Simulation summary

When LiInSe2 (P-4m2) is calculated with GGA-PBEsol, the harmonic mean of the directional hole effective masses is 0.396 m0, the Voigt–Reuss–Hill shear modulus is 13.48 GPa, the Hill-averaged Young's modulus is 35.96 GPa, the single-crystal elastic constant C11 is 70.64 GPa and the single-crystal elastic constant C12 is 16.96 GPa. When Cs5RbBr6 (P2/m) is calculated with GGA-PBE (remark: doubtful), the harmonic mean of the directional hole effective masses is 1.416 m0. When InAl2Sb2As (P3m1) is calculated with revPBE+D3(BJ), the harmonic mean of the directional hole effective masses is 0.129 m0. When TaVO5 (P21/m) (-0.5% axial strain in the [100] direction) is calculated with GGA-PBEsol, the harmonic mean of the directional hole effective masses is 2.589 m0, the energy relative to the unstrained structure is 0.270 meV/atom and the longitudinal stress in uniaxial tension (+) or compression (−) is -1.057 GPa. We ran GGA-PBEsol on ordered Mg0.5Zn0.5Sc2O4 (F-43m) (-1.2% axial strain in the [001] direction) and found that its harmonic mean of the directional hole effective masses is 1.349 m0, its energy relative to the unstrained structure is 0.858 meV/atom and its longitudinal stress in uniaxial tension (+) or compression (−) is -1.778 GPa. We ran GLLB-SC on In2AlP2As (Imm2) and found that its harmonic mean of the directional hole effective masses is 0.236 m0. We ran GGA-PBEsol on InGa3Al2N6 (R3) (+1.5% biaxial strain in the (0001) plane) and found that its harmonic mean of the directional hole effective masses is 0.493 m0, its energy relative to the unstrained structure is 6.183 meV/atom and its average in-plane stress (tensile positive) is 5.673 GPa. When Cd2MgS3 (P3m1) is calculated with GLLB-SC, the harmonic mean of the directional hole effective masses is 0.525 m0.